| Compound | Space group | Case | Method | Result |
|---|---|---|---|---|
| orthorhombic antiperovskite Ca₃AsN | - | carbon at the nitrogen position | the study of a defect (r2SCAN+rVV10, along one configuration coordinate) | Huang–Rhys parameter S of the defect center 9.4; room-temperature spectral width of the acceptor emission 0.347 eV |
| 24R-silicon carbide | R3m | boron at the carbon position | the study of a defect (r2SCAN, along one configuration coordinate) | Huang–Rhys parameter S of the defect center 3.7; room-temperature spectral width of the acceptor emission 0.43 eV |
| Ag₂HgGeSe₂S₂ | C2 | arsenic at the selenium position | the study of a defect (r2SCAN+rVV10, along one configuration coordinate) | Huang–Rhys parameter S of the defect center 12.9; room-temperature spectral width of the acceptor emission 0.26 eV |
| Ba₅As₂O₂ | Ima2 | nitrogen at the oxygen position | the study of a defect (r2SCAN+rVV10, along one configuration coordinate) | Huang–Rhys parameter S of the defect center 16.2; room-temperature spectral width of the acceptor emission 0.38 eV |
| ordered Ra₂Ge₀.₅Si₀.₅S₄ | Pmc2₁ | potassium at the radium position | the study of a defect (r2SCAN+rVV10, along one configuration coordinate) | Huang–Rhys parameter S of the defect center 36.1 |
| Cd₅OS₄ | I-4m2 | silicon at the sulfur position | the study of a defect (r2SCAN, along one configuration coordinate) | Huang–Rhys parameter S of the defect center 47.9 |
| LaBiV₂O₈ | I-4m2 | silicon at the vanadium position | the study of a defect (r2SCAN, along one configuration coordinate) | Huang–Rhys parameter S of the defect center 26.7; room-temperature spectral width of the acceptor emission 0.743 eV |
| Ag₂CdSiSe₃S | Cm | magnesium at the silicon position | the study of a defect (r2SCAN+rVV10, along one configuration coordinate) | Huang–Rhys parameter S of the defect center 167.1 |